Calculated properties

orthorhombic CaSb₃F₁₅ [P2₁2₁2₁, no. 19] by r2SCAN + SOC → hole-band spin splitting 0.00 meV, SOC-induced conduction-band spin splitting 8 meV
orthorhombic RuTiO₄ [Cmmm, no. 65] by r2SCAN meta-GGA → C11 524 GPa, C12 34.3 GPa, C13 162 GPa, C22 471 GPa, C23 208 GPa, C33 495 GPa
trigonal Sn₂Sc₄CN [P3̄m1, no. 164] by r2SCAN meta-GGA → orbital-resolved DOS at EF for Sc 3d (eV⁻¹ per Sc atom) 0.63, orbital-resolved DOS at EF for Sn 5s (eV⁻¹ per Sn atom) 0.022, orbital-resolved DOS at EF for Sn 5p (eV⁻¹ per Sn atom) 0.22, orbital-resolved DOS at EF for C 2p (eV⁻¹ per C atom) 0.018, orbital-resolved DOS at EF for N 2p (eV⁻¹ per N atom) 0.021
tetragonal GaPt₆Ti [P4/mmm, no. 123] by r2SCAN meta-GGA → average volume per atom 15 Å³/atom
cubic AlCo₄Hf [F4̄3m, no. 216] by r2SCAN meta-GGA → DOS at the Fermi level (SOC included) 1.08 per eV per atom, cohesion energy calculated with SO coupling 4.97 eV atom⁻¹
Ba4GaBi8 [Pmm2] by r2SCAN+rVV10 → density ρ 8.22 g cm⁻³
triclinic C₃₀H₃₀N₂O₁₆Y₂ [P1̄, no. 2] by r2SCAN+rVV10 → average volume per atom 10 Å³/atom
triclinic Nb₂OTe₄Cl₁₀ [P1̄, no. 2] by HSE06 hybrid DFT → computed energy gap 1.4 eV
NiPt2 [P21/c] by r2SCAN meta-GGA → NN Ni–Pt separation 2.58 Å
orthorhombic GaPdNi [Pnma, no. 62] by r2SCAN meta-GGA → mean Bader effective charge QB of Ni -0.08 e, mean Bader effective charge QB of Pd -0.41 e, mean Bader effective charge QB of Ga 0.49 e
Cr3CoAs4 [P2/m] by r2SCAN meta-GGA → local magnetic moment on Co 0.87 μB
rhombohedral Sn₃P₄ [R3̄m, no. 166] by r2SCAN+rVV10 → imaginary part of the dielectric constant due to interband transitions at 3 eV 16, imaginary part of the dielectric constant due to interband transitions at 5 eV 13